Computed values

With HSE06+BSE, we obtain for Hf₃ZrO₈ (P-4m2) (under biaxial strain of -1.5% in the (100) plane) a refractive index at λ = 589 nm from the Bethe–Salpeter equation of 2.288.
Calculations on HfSnO₄ (Cmmm) (1:1 superlattice) with HSE06+BSE yield a refractive index at λ = 589 nm from the Bethe–Salpeter equation of 2.085.